First-principles data

HSE06 run on SrYIr4 (space group F-43m), neutral Y-on-Ir antisite, 24-atom cell, from the pure elements (remark: doubtful: it includes the strain energy of another functional's geometry) finished: formation enthalpy = 1.08 eV
r2SCAN run on tetragonal BaCaMn2O5 (space group No. 123), neutral antisite Ca on the Mn sublattice, 36-atom supercell, elemental reference states (remark: not the ground state; doubtful) finished: formation enthalpy = -1.05 eV